DFT results

SnZnKCs [No. 11], Si-for-Sn substitution (Si_{Sn}), on 1 of 8 sublattice sites / DFT-PBEsol / calculated HOMO-LUMO energy gap ΔE_HL: 0.142 eV